Formula  Space group  Case  Functional  Electron affinity [eV]
ordered Mg₀.₂₅Cd₀.₅Zn₀.₂₅Te(110) slab  I4̄, no. 82  CdZnTe₂ termination above Te, from the bulk band edges  r²SCAN+rVV10  3.98
C₃H₆N₇NaO₂(112̄) slab  C2/c, no. 15  a half layer of Na₂H₆ termination above CH₂NO₂, from the bulk band edges  HSE  1.50